First-principles data

Task: estimate the r2SCAN with HSE06 band edges result for a zirconium vacancy defect (Vac_Zr) in hafnium zirconium oxide (Hf₃ZrO₈) (space group P1, #1).
Answer: number of unpaired electrons per defect of charge +2 0.00, number of unpaired electrons per defect of charge +1 1, number of unpaired electrons per defect of charge 0 0.00, number of unpaired electrons per defect of charge -1 1, number of unpaired electrons per defect of charge -2 0.00 and number of unpaired electrons per defect of charge -3 1

Task: estimate the r2SCAN with HSE06 band edges result for cobalt in an interstitial position (Coᵢ) in tungsten oxide (WO₃) (space group P2₁/c, #14) (remark: further charges may be stable).
Answer: number of unpaired electrons per defect of charge +4 1, number of unpaired electrons per defect of charge +2 3, number of unpaired electrons per defect of charge 0 1 and number of unpaired electrons per defect of charge -1 4

Q: What does r2SCAN with HSE06 band edges give for sulfur on the chlorine site (S_Cl) in Na₃OCl (space group Pm3̄m, #221) (remark: further charges may be stable)?
A: The number of unpaired electrons per defect of charge 0 is 1 and the number of unpaired electrons per defect of charge -1 is 0.00.

Q: What does r2SCAN with HSE06 band edges give for an oxygen self-interstitial (Oᵢ) in cuspidine (Ca₄Si₂O₇F₂)?
A: The number of unpaired electrons per defect of charge +2 is 0.00, the number of unpaired electrons per defect of charge +1 is 1, the number of unpaired electrons per defect of charge 0 is 0.00 and the number of unpaired electrons per defect of charge -2 is 0.00.